First-principles data

| crystal | space group | case | method | remark | result |
|---|---|---|---|---|---|
| MgNbRuAl (110) surface | F-43m | 4.4 Å film | r2SCAN+rVV10 | doubtful: it includes the strain energy of another functional's geometry | γ_surf 2.0 J/m^2 |
| Cu2GeTe3 | Cc | neutral tellurium vacancy (site 3 of 3), 36-atom cell, from the pure elements | r2SCAN meta-GGA | - | formation energy E_f 1.6 eV |